crystal & space group & case & functional & real part of the film's complex refractive index at 365 nm & thin-film extinction coefficient (k) at λ = 365 nm \\
\hline
tetragonal Li₅AgSb₂ & P4̄m2 & gap: HSE06, wavelength: 365, period: 100, width: 30, height: 150 & r2SCAN with the gap of HSE06, with independent particles & 4.65 & 2.20 \\
Hf3TiNi4Ge4 & P-43m & gap: own, wavelength: 365, period: 100, width: 30, height: 150 & r2SCAN, with independent particles & 4.01 & 2.53 \\